Calculated properties

According to HSEsol, La3InO6 (R-3) has a net magnetization of 0.0 μB per atom.
According to a fit to the RPA's screening (on r²SCAN's bands), HfSn3O8 (P2) has a screening parameter μ of 1.46 Å⁻¹.
At the r²SCAN level, Sr2Ga(PO4)(OH)4 (I-4) shows a theoretical density of 3.74 g/cm3 and an energy of cohesion of 4.83 eV atom⁻¹.
At the the study of a defect (r²SCAN+rVV10, against HSE06's band edges) level, interstitial H (H_i) in BaAgTeF (P4/mmm) shows a defect formation energy of interstitial hydrogen in the +1 charge state for EF at the top of the valence band of 1.12 eV and a ΔEf of the defect at midgap under optimal growth conditions for its formation of 1.50 eV.